Computed values

Compound, Space group, Method, Volume [Å³ per atom]
Ba2WTiO6, Fm-3m, PET-OMat-S (machine-learned potential), 14
Al3P4S12ScSe4, P1, SevenNet-0+D3(BJ) (machine-learned potential), 22